Simulation summary

- TlCrO3 (Pnma), (010) surface, ending in TlO over O: r²SCAN+U work function 4.78 eV
- TiRuSi (Ima2), (101) surface, ending in RuSi over TiRu: DFT (r2SCAN) work function 4.69 eV
- (100) VCrMg₆O₈ surface (P4/mmm), terminated by Mg₄O₄ over Mg₂CrVO₄: DFT (r2SCAN) work function 1.90 eV
- (001) GaPd₄Mg₃ surface (I4/mmm), terminated by 2 Pd over MgGa: DFT (r2SCAN) work function 4.67 eV
- Sn3IrS8 (R-3m), (10-17) surface, ending in S (out of 3 S) over S, 2 S (out of 3 S), 2 Sn, S (out of 3 S) and S: r²SCAN+rVV10 work function 5.92 eV
- (001) FeNi₄S₄ surface (I4̄2m), terminated by 0.5 Ni (out of 2 Ni) over 2 S: DFT (r2SCAN) work function 4.61 eV
- Nb21S8 (I4/m), (100) surface, ending in Nb over S: DFT (r2SCAN) work function 3.80 eV
- Y3Mg2RhIr2In (Amm2), (010) surface, ending in half a plane of Mg over Ir: DFT (r2SCAN) work function 3.53 eV